CsSrCl3 [Cmcm], (110) surface, 16.5 Å film
functional: DFT-PBEsol
electron affinity χ: 1.9 eV